Simulation summary

Formula & Case & Functional & Remark & A_iso(⁵⁷Fe) [MHz] & b(⁵⁷Fe) in A∥ = a + 2b [MHz] \\
\hline
monoclinic HfO2 & Fe atom occupying a Hf lattice site (Fe_{Hf}), charge -2, spin 2, about C1 symmetry, nucleus: Fe with 6 O at 2.09 to 2.32 Å, part of the defect and with the most spin & HSE06 & transition-metal guests' couplings missed their lab check; the orbital term is left out, and may be large & -22.3 & 5.76 \\